Calculated properties

With r²SCAN+rVV10, we obtain for an unsupported (101) nanosheet comprising 6 cationic layers of t-Hf$_{0.5}$Zr$_{0.5}$O$_{2}$ (P42/nmc) (indexed on a 3.6 × 3.6 × 5.2 Å cell, Hf and Zr in alternate planes, bare, doped with 2 N for O and 1 O vacancy per 45 Å² cell, dopants in the outermost cation layer) (remark: not checked against measurements; the doped film is only metastable) a solution energy (taking up NH3 and giving off H2O) of 2.663 eV per N and a change on doping in the vacuum-level step (face near the dopants minus far face) of 0.22 eV.
With LDA on r²SCAN+rVV10 geometries, we obtain for a free-standing (100) film of 6 cation layers cut from polar orthorhombic (Pca21) HfO2 (polar axis c, 1×2 cell, bare, doped with 2 N for O and 1 O vacancy per 51 Å² cell, dopants in the outermost cation layer) (remark: not checked against measurements; the doped film is only metastable) a solution energy (taking up NH3 and giving off H2O) of 2.784 eV per N and a change on doping in the vacuum-level step (face near the dopants minus far face) of -0.25 eV.
Calculations on a polar o-phase (Pca21) ZrO$_{2}$ (001) film with 6 layers of metal ions and vacuum on both sides (polar axis c, 1×2 cell, with 2 × (OH⁻ added on the positive face and H⁺ added on the negative face), doped with 2 N for O and 1 O vacancy per 53 Å² cell, dopants in the middle layers) with one-shot HSE06 on r²SCAN+rVV10 orbitals and geometries (remark: not checked against measurements; the doped film is only metastable) yield a solution energy (taking up NH3 and giving off H2O) of 2.870 eV per N.